Calculated properties

Compound	System	Theory	Remark	Result
N(CH$_{3}$)$_{2}$ adlayer on the Al/Ru-terminated RuAl(110) surface	surface cell area 1.01 nm²	r²SCAN+rVV10//rev-vdW-DF2	not checked against measurements; at best metastable in rev-vdW-DF2; a forced packing, past saturation; the slab's lower magnetic state isn't used	adlayer formation energy per adsorbate at 7.9 nm⁻², from CH$_{4}$(g), NH$_{3}$(g) and H$_{2}$(g) 3.56 eV
SiF on Ir(100)	surface cell area 1.19 nm²	RPBE//rev-vdW-DF2	at best metastable in rev-vdW-DF2; a forced packing, past saturation	adlayer formation energy per adsorbate at 14.3 nm⁻², from HF(g), SiH$_{4}$(g) and H$_{2}$(g) -1.89 eV
Al(CH$_{3}$) adlayer on the Al-terminated Ni$_{2}$Al$_{3}$(10$\bar{1}$1) surface	surface cell area 1.21 nm²	optB88-vdW//rev-vdW-DF2	not checked against measurements	E$_{form}$ per adsorbate (mean, 0.8 nm⁻², reference states Al(s), CH$_{4}$(g), H$_{2}$(g)) -0.17 eV; E$_{form}$ per adsorbate (mean, 4.1 nm⁻², reference states Al(s), CH$_{4}$(g), H$_{2}$(g)) -0.16 eV; E$_{form}$ per adsorbate (mean, 5.8 nm⁻², reference states Al(s), CH$_{4}$(g), H$_{2}$(g)) -0.17 eV; E$_{form}$ per adsorbate (mean, 8.3 nm⁻², reference states Al(s), CH$_{4}$(g), H$_{2}$(g)) -0.10 eV; E$_{form}$ per adsorbate (mean, 9.1 nm⁻², reference states Al(s), CH$_{4}$(g), H$_{2}$(g)) 0.10 eV; E$_{form}$ per adsorbate (mean, 9.9 nm⁻², reference states Al(s), CH$_{4}$(g), H$_{2}$(g)) 0.27 eV
an adlayer of atomic H on Al-terminated D023-ZrAl3(110)	1.47 nm² cell	r²SCAN+rVV10//rev-vdW-DF2	not checked against measurements; lies above a mixture of thinner and denser layers in rev-vdW-DF2	ΔE$_{f}$ per adsorbate at 10.2 nm^-2 vs. H$_{2}$(g), mean -0.17 eV; ΔE$_{f}$ per adsorbate at 14.3 nm^-2 vs. H$_{2}$(g), mean -0.11 eV; ΔE$_{f}$ per adsorbate at 16.3 nm^-2 vs. H$_{2}$(g), mean -0.10 eV
layer of adsorbed NH$_{2}$ on the Al/Cu-terminated (101) facet of θ-CuAl$_{2}$	surface cell area 1.41 nm²	rev-vdW-DF2	not checked against measurements; at best metastable in rev-vdW-DF2; may be far too high, as forms that rebuild the surface were set aside	mean reaction energy per adsorbate for forming the adlayer from NH$_{3}$(g) and H$_{2}$(g), at 11.4 nm⁻² -0.57 eV; mean reaction energy per adsorbate for forming the adlayer from NH$_{3}$(g) and H$_{2}$(g), at 12.8 nm⁻² -0.39 eV
an adlayer of Cp on Al-terminated NiAl(100)	1.0 nm² cell	rev-vdW-DF2	not checked against measurements	mean reaction energy per adsorbate for forming the adlayer from CH$_{4}$(g) and H$_{2}$(g), at 1.0 nm⁻² 3.73 eV; mean reaction energy per adsorbate for forming the adlayer from CH$_{4}$(g) and H$_{2}$(g), at 2.0 nm⁻² 3.78 eV; mean reaction energy per adsorbate for forming the adlayer from CH$_{4}$(g) and H$_{2}$(g), at 3.0 nm⁻² 3.83 eV; mean reaction energy per adsorbate for forming the adlayer from CH$_{4}$(g) and H$_{2}$(g), at 4.0 nm⁻² 4.49 eV
atomic fluorine overlayer on the rhodium (100) surface	surface cell area 1.16 nm²	optB88-vdW//rev-vdW-DF2	a forced packing, past saturation	ΔE$_{f}$ per adsorbate at 18.9 nm^-2 vs. F$_{2}$(g), mean -1.93 eV